First-principles data

Compound, Space group, Method, G-modulus [GPa], Young's modulus [GPa]
calcium scandium silicate garnet, -, r2SCAN meta-GGA, 81, 205
tetragonal Mg4NiPt, "I422, no. 97", r2SCAN meta-GGA, 35, 90
TiWO5, P21/c, r2SCAN+U, 76, 190
ScTi4N5, Immm, r2SCAN meta-GGA, 195, 473
orthorhombic CuPdO2, "Pmmm, no. 47", r2SCAN+U, 25, 72
triclinic Ta2SiTe4, "P-1, no. 2", r2SCAN+rVV10, 28, 70
WMoI4, Cmc21, r2SCAN meta-GGA, 7, 16
Tb2Ir2Ge, C2/c, r2SCAN meta-GGA, 42, 115